- Nb6Mn5Ru in Immm, neutral Mn vacancy (site 1 of 3), 24-atom cell, from the pure elements: HSE06 (remark: doubtful: it includes the strain energy of another functional's geometry) formation energy 0.73 eV